First-principles data

With r2SCAN, we obtain for ordered C-for-As substitution (1 per 8 As sites) in GaAs (gallium(III) arsenide) (F$\bar{4}$3m) (charge-neutral Ga$_{8}$As$_{7}$C cell with F$\bar{4}$3m symmetry, under [111] uniaxial tensile stress, remaining stresses zero) a distance between the Ga-As neighbours that the load stretches most (at 12.5% tensile strain) of 2.906 Å, a distance between the Ga-As neighbours that the load stretches most (at 13.1% tensile strain) of 2.946 Å, a distance between the Ga-As neighbours that the load stretches most (at 13.8% tensile strain) of 3.000 Å, a distance between the Ga-As neighbours that the load stretches most (at 14.4% tensile strain) of 3.060 Å and a distance between the Ga-As neighbours that the load stretches most (at 15% tensile strain) of 3.116 Å.